With PBEsol, we obtain for BaPt (P6<sub>3</sub>/mmc) a line resistivity at 8 nm linewidth and 300 K (square cross-section, spin-orbit effects included) of 94.8 μΩ cm.